First-principles data

HSE06 hybrid DFT run on beta-Si3N4 in P63/m, Ge on Si's site next to a vacancy of N, on the N site with 3 Si neighbours at a mean 1.73 Å, net spin 0 μB at charge +1 and 1 μB at charge 0, in a metastable form at charge +1 (remark: such energies were too low in their lab check) finished: vertical photoluminescence energy for electron capture at charge +1 = 2.15 eV, vertical optical ionization energy, electron to the conduction band, initial charge state 0 = 4.17 eV, vertical emission energy for radiative hole capture at charge state 0 = 1.59 eV, vertical optical transition energy for hole ionization at q = +1 = 3.61 eV
DD-r2SCAN run on monoclinic HfO2 in P21/c, no. 14, Ir_Hf, total magnetic moment 1 μB for q = -2 and 0 μB for q = -3 (remark: one charge is never the lowest (negative U); the host also self-traps holes; such values missed their lab check) finished: vertical emission energy for radiative hole capture at charge state -3 = 3.72 eV, vertical optical transition energy for hole ionization at q = -2 = 5.77 eV
HISS run on low quartz (SiO2), P_O, total magnetic moment 1 μB for q = 0 and 0 μB for q = -1 (remark: such values missed their lab check) finished: vertical photoluminescence energy for electron capture at charge 0 = 2.23 eV, vertical optical ionization energy, electron to the conduction band, initial charge state -1 = 4.28 eV, vertical emission energy for radiative hole capture at charge state -1 = 4.69 eV, vertical optical transition energy for hole ionization at q = 0 = 6.75 eV
HISS run on monoclinic InGaZnO4 (indium gallium zinc oxide) in P2/m, no. 10, V_In, cations ordered, In site, first shell of 6 O with mean distance 2.19 Å, m_tot = 1 μB at q = -2 and 0 μB at q = -3 (remark: such values missed their lab check) finished: vertical photoluminescence energy for electron capture at charge -2 = 0.61 eV, vertical optical ionization energy, electron to the conduction band, initial charge state -3 = 3.26 eV, vertical emission energy for radiative hole capture at charge state -3 = 0.79 eV, vertical optical transition energy for hole ionization at q = -2 = 3.43 eV
HISS run on β-Ga2O3 in C2/m, no. 12, Pt_Ga, gallium site having 6 oxygen neighbours, mean distance 2.00 Å, excess of spin-up over spin-down worth 0 μB at charge +1 and 1 μB at charge 0 (remark: the host also self-traps holes; such values missed their lab check) finished: vertical emission energy for radiative hole capture at charge state 0 = 2.33 eV
HISS run on baddeleyite (ZrO2), Rh_Zr, μ_tot(q = -4) = 1 μB, μ_tot(q = -5) = 0 μB, q = -4 in a metastable atomic configuration (remark: one charge is never the lowest (negative U); it has rearranged away from the named sites; a lower electronic state was found; the host also self-traps holes; such values missed their lab check) finished: vertical emission energy for radiative hole capture at charge state -5 = 4.21 eV
DD-r2SCAN run on 4H-SiC in P63mc, no. 186, Be_C, C_k site, net magnetic moment 3 μB when the charge is +1 and 2 μB when it is 0 (remark: one charge is never the lowest (negative U); the same atoms are lower as another defect; the spin is unsure; such values missed their lab check) finished: vertical photoluminescence energy for electron capture at charge +1 = 1.78 eV, vertical optical ionization energy, electron to the conduction band, initial charge state 0 = 2.72 eV, vertical emission energy for radiative hole capture at charge state 0 = 0.78 eV, vertical optical transition energy for hole ionization at q = +1 = 1.73 eV
HSE06 hybrid DFT run on alpha-Al2O3, V_Al, total magnetic moment 1 μB for q = -2 and 0 μB for q = -3 (remark: such energies were too low in their lab check) finished: vertical photoluminescence energy for electron capture at charge -2 = 4.71 eV, vertical optical ionization energy, electron to the conduction band, initial charge state -3 = 7.26 eV, vertical emission energy for radiative hole capture at charge state -3 = 0.85 eV, vertical optical transition energy for hole ionization at q = -2 = 3.40 eV
DD-r2SCAN run on zinc-blende Si0.5Ge0.5 in F-43m, no. 216, V_Ge–Sb_Si pair, ordered alloy, total magnetic moment 0 μB for q = -1 and 1 μB for q = -2 (remark: it has rearranged away from the named sites; the same atoms are lower as another defect; a lower electronic state was found; such values missed their lab check) finished: vertical photoluminescence energy for electron capture at charge -1 = 0.26 eV, vertical optical ionization energy, electron to the conduction band, initial charge state -2 = 0.54 eV, vertical emission energy for radiative hole capture at charge state -2 = 0.56 eV, vertical optical transition energy for hole ionization at q = -1 = 0.83 eV
HSE06 hybrid DFT run on Si, O_i–H_i pair, total magnetic moment 0 μB for q = +1 and 1 μB for q = 0 (remark: one charge is never the lowest (negative U); such energies were too low in their lab check) finished: vertical photoluminescence energy for electron capture at charge +1 = 0.12 eV, vertical optical ionization energy, electron to the conduction band, initial charge state 0 = 0.26 eV, vertical emission energy for radiative hole capture at charge state 0 = 0.88 eV, vertical optical transition energy for hole ionization at q = +1 = 1.02 eV
HISS run on wurtzite GaN in P63mc, vacancy of Ga next to a vacancy of N, net spin 2 μB at charge +2 and 1 μB at charge +1 (remark: such values missed their lab check) finished: vertical photoluminescence energy for electron capture at charge +2 = 2.08 eV, vertical optical ionization energy, electron to the conduction band, initial charge state +1 = 3.53 eV, vertical emission energy for radiative hole capture at charge state +1 = 0.53 eV, vertical optical transition energy for hole ionization at q = +2 = 1.98 eV